compound	case	functional	remark	result
adsorbed NO on Al-terminated NiAl(100)	-	detailed balance with unit sticking on r2SCAN+rVV10//rev-vdW-DF2	the same calculation in rev-vdW-DF2 missed its lab check on binding energies	log10 k$_{des}$ (s⁻¹) at 200 °C -26.0; log10 k$_{des}$ (s⁻¹) at 300 °C -18.5; log10 k$_{des}$ (s⁻¹) at 400 °C -13.3
adsorbed Mo(C$_6$H$_6$)$_2$ on Mo(321)	-	detailed balance with unit sticking on r2SCAN+rVV10//rev-vdW-DF2	the same calculation in rev-vdW-DF2 missed its lab check on binding energies; an adsorbate's ring lies on the surface, and has nearly left its metal	log10 k$_{des}$ (s⁻¹) at 200 °C -46.6; log10 k$_{des}$ (s⁻¹) at 300 °C -35.5; log10 k$_{des}$ (s⁻¹) at 400 °C -27.7
Al(CH$_3$)$_2$I adsorbed on Al/Cu-terminated η2-CuAl (001) (b < c < a axis convention)	-	detailed balance with unit sticking on rev-vdW-DF2	this method missed its lab check on binding energies	log10 k$_{des}$ (s⁻¹) at 200 °C 0.4; log10 k$_{des}$ (s⁻¹) at 300 °C 3.5; log10 k$_{des}$ (s⁻¹) at 400 °C 5.6
Al/Ru-terminated RuAl(110) with adsorbed CH$_2$CO	-	detailed balance with unit sticking on RPBE//rev-vdW-DF2	the same calculation in rev-vdW-DF2 missed its lab check on binding energies; some starts fell apart, so it may be short-lived	log10 k$_{des}$ (s⁻¹) at 200 °C 6.0; log10 k$_{des}$ (s⁻¹) at 300 °C 8.0; log10 k$_{des}$ (s⁻¹) at 400 °C 9.4
SiI3N(C(CH3)(NCH3))(CH3) adsorbed on Ni/Si-terminated NiSi(010) (axes b < a < c)	-	detailed balance with unit sticking on rev-vdW-DF2	this method missed its lab check on binding energies; a lower, chelated state may have been missed	log10 k$_{des}$ (s⁻¹) at 200 °C 0.7; log10 k$_{des}$ (s⁻¹) at 300 °C 4.2; log10 k$_{des}$ (s⁻¹) at 400 °C 6.7
adsorbed NiCl$_2$ on Ni(111)	-	detailed balance with unit sticking on rev-vdW-DF2	this method missed its lab check on binding energies	log10 k$_{des}$ (s⁻¹) at 200 °C -16.5; log10 k$_{des}$ (s⁻¹) at 300 °C -10.7; log10 k$_{des}$ (s⁻¹) at 400 °C -6.7
Al(EtCp) adsorbed on Al-terminated Ni2Al3(10-11)	-	detailed balance with unit sticking on r2SCAN+rVV10//rev-vdW-DF2	the same calculation in rev-vdW-DF2 missed its lab check on binding energies	log10 k$_{des}$ (s⁻¹) at 200 °C -4.6; log10 k$_{des}$ (s⁻¹) at 300 °C -0.8; log10 k$_{des}$ (s⁻¹) at 400 °C 1.8
adsorbed AlHI$_2$ on the Al-terminated ZrAl$_3$(110) slab in the D0₂₃ structure	-	detailed balance with unit sticking on RPBE//rev-vdW-DF2	the same calculation in rev-vdW-DF2 missed its lab check on binding energies	log10 k$_{des}$ (s⁻¹) at 200 °C -0.6; log10 k$_{des}$ (s⁻¹) at 300 °C 2.5; log10 k$_{des}$ (s⁻¹) at 400 °C 4.7
adsorbed AlH$_2$(Me-amd) on rhodium (111)	Me-amd: N,N'-dimethylacetamidinate	detailed balance with unit sticking on RPBE//rev-vdW-DF2	the same calculation in rev-vdW-DF2 missed its lab check on binding energies; a bond is so stretched that an adsorbate may be little more than its pieces; some starts fell apart, so it may be short-lived	log10 k$_{des}$ (s⁻¹) at 400 °C -2.7
Si-terminated MoSi$_2$(10$\bar{1}$1) slab (hexagonal bulk structure) with PH$_3$ adsorbed	-	detailed balance with unit sticking on r2SCAN+rVV10//rev-vdW-DF2	the same calculation in rev-vdW-DF2 missed its lab check on binding energies	log10 k$_{des}$ (s⁻¹) at 200 °C 5.5; log10 k$_{des}$ (s⁻¹) at 300 °C 7.3; log10 k$_{des}$ (s⁻¹) at 400 °C 8.6
Si/Ti-terminated Ti$_5$Si$_3$(0001) with adsorbed SiF$_3$CH$_3$	-	detailed balance with unit sticking on rev-vdW-DF2	this method missed its lab check on binding energies; the program warned about an electronic state	log10 k$_{des}$ (s⁻¹) at 200 °C 2.7; log10 k$_{des}$ (s⁻¹) at 300 °C 5.2; log10 k$_{des}$ (s⁻¹) at 400 °C 6.9
ring fragment cyclo[C(CH$_2$)CHCHCHCH] on Si-terminated ZrSi$_2$(021), axes c < a < b	-	detailed balance with unit sticking on rev-vdW-DF2	this method missed its lab check on binding energies	log10 k$_{des}$ (s⁻¹) at 200 °C -6.4; log10 k$_{des}$ (s⁻¹) at 300 °C -2.2; log10 k$_{des}$ (s⁻¹) at 400 °C 0.8
Mo((CH3)3CN)2(N(CH3)2)2 adsorbed on Si-terminated Mo3Si(110)	-	detailed balance with unit sticking on optB88-vdW//rev-vdW-DF2	the same calculation in rev-vdW-DF2 missed its lab check on binding energies	log10 k$_{des}$ (s⁻¹) at 200 °C -10.7; log10 k$_{des}$ (s⁻¹) at 300 °C -4.6; log10 k$_{des}$ (s⁻¹) at 400 °C -0.4
HfI4 adsorbed on Hf/N-terminated HfN(100)	-	detailed balance with unit sticking on r2SCAN+rVV10//rev-vdW-DF2	the same calculation in rev-vdW-DF2 missed its lab check on binding energies	log10 k$_{des}$ (s⁻¹) at 200 °C -39.3; log10 k$_{des}$ (s⁻¹) at 300 °C -29.3; log10 k$_{des}$ (s⁻¹) at 400 °C -22.3
adsorbed CH$_3$I on Si-terminated Mo$_5$Si$_3$(110)	-	detailed balance with unit sticking on optB88-vdW//rev-vdW-DF2	the same calculation in rev-vdW-DF2 missed its lab check on binding energies	log10 k$_{des}$ (s⁻¹) at 200 °C 6.6; log10 k$_{des}$ (s⁻¹) at 300 °C 8.0; log10 k$_{des}$ (s⁻¹) at 400 °C 9.1
adsorbed CH$_3$Br on W(110)	-	detailed balance with unit sticking on r2SCAN+rVV10//rev-vdW-DF2	the same calculation in rev-vdW-DF2 missed its lab check on binding energies	log10 k$_{des}$ (s⁻¹) at 200 °C 5.1; log10 k$_{des}$ (s⁻¹) at 300 °C 6.8; log10 k$_{des}$ (s⁻¹) at 400 °C 8.0
adsorbed CH$_2$CCHCCH on Ir(100)	-	detailed balance with unit sticking on rev-vdW-DF2	this method missed its lab check on binding energies	log10 k$_{des}$ (s⁻¹) at 200 °C -40.8; log10 k$_{des}$ (s⁻¹) at 300 °C -30.1; log10 k$_{des}$ (s⁻¹) at 400 °C -22.6
NH$_3$ on θ-CuAl$_2$(101), Al/Cu termination	-	detailed balance with unit sticking on r2SCAN+rVV10//rev-vdW-DF2	the same calculation in rev-vdW-DF2 missed its lab check on binding energies	log10 k$_{des}$ (s⁻¹) at 200 °C 5.6; log10 k$_{des}$ (s⁻¹) at 300 °C 7.2; log10 k$_{des}$ (s⁻¹) at 400 °C 8.4
HF(ads) on HfSi(210) (Si-term., b < c < a)	-	detailed balance with unit sticking on optB88-vdW//rev-vdW-DF2	the same calculation in rev-vdW-DF2 missed its lab check on binding energies	log10 k$_{des}$ (s⁻¹) at 200 °C 8.2; log10 k$_{des}$ (s⁻¹) at 300 °C 9.3; log10 k$_{des}$ (s⁻¹) at 400 °C 10.1
cyclo[CH(SiI$_3$)CHCHCHCH] adsorbed on a Si/Ti-terminated C54-TiSi$_2$(131) slab (axes a < b < c)	-	detailed balance with unit sticking on rev-vdW-DF2	this method missed its lab check on binding energies; some starts fell apart, so it may be short-lived	log10 k$_{des}$ (s⁻¹) at 200 °C -5.8; log10 k$_{des}$ (s⁻¹) at 300 °C -1.5; log10 k$_{des}$ (s⁻¹) at 400 °C 1.5
BH$_2$N(C(CH$_3$)(NCH$_3$))(CH$_3$)(ad) on the copper (111) crystal face	-	detailed balance with unit sticking on r2SCAN+rVV10//rev-vdW-DF2	the same calculation in rev-vdW-DF2 missed its lab check on binding energies; a lower, chelated state may have been missed	log10 k$_{des}$ (s⁻¹) at 200 °C 0.8
SiBr$_2$ surface species on ScSi(010) with Sc and Si in the topmost layer (axis lengths c < a < b)	-	detailed balance with unit sticking on rev-vdW-DF2	this method missed its lab check on binding energies	log10 k$_{des}$ (s⁻¹) at 200 °C -19.0; log10 k$_{des}$ (s⁻¹) at 300 °C -12.8; log10 k$_{des}$ (s⁻¹) at 400 °C -8.5
adsorbed POF$_3$ on Pt(111)	-	detailed balance with unit sticking on r2SCAN+rVV10//rev-vdW-DF2	the same calculation in rev-vdW-DF2 missed its lab check on binding energies	log10 k$_{des}$ (s⁻¹) at 200 °C 11.0; log10 k$_{des}$ (s⁻¹) at 300 °C 11.7; log10 k$_{des}$ (s⁻¹) at 400 °C 12.1
Ru(Me-amd)2(CO)2 adsorbed on Ru/Si-terminated CsCl-type RuSi(110)	Me-amd: N,N'-dimethylacetamidinate	detailed balance with unit sticking on optB88-vdW//rev-vdW-DF2	the same calculation in rev-vdW-DF2 missed its lab check on binding energies	log10 k$_{des}$ (s⁻¹) at 300 °C 10.5; log10 k$_{des}$ (s⁻¹) at 400 °C 12.2